Compound	Space group	Method	Remark	Mixing enthalpy with respect to Pm-3m Na3PoF and Pm-3m Ag3PoF [meV per atom]
Na2AgPoF	P4/mmm	PBEsol	doubtful: the cell and its end members may not have kept one structure	-43.37